Formula	Case	Method	Remark	C_Q(¹⁷O) [MHz]	Quadrupolar asymmetry parameter ηQ
a-InGaZnO₄ at a low density of 5.53 g/cm³	O atom (neighbours Zn at 1.98 Å (which has 3 O), Zn at 2.04 Å (4 O), In at 2.13 Å (6 O), In at 2.14 Å (5 O); 2.67 Å from the defect) at an O vacancy holding one H (charge +1; as H on metal; the missing O was bonded to 2 In, 1 Ga and 1 Zn; nearest metals Ga at 1.7 Å, Zn at 2.0 Å, In at 2.6 Å, In at 2.9 Å and Ga at 3.2 Å)	DFT (r2SCAN)	such values missed their lab check; a learned potential made the glass	-1.90	0.45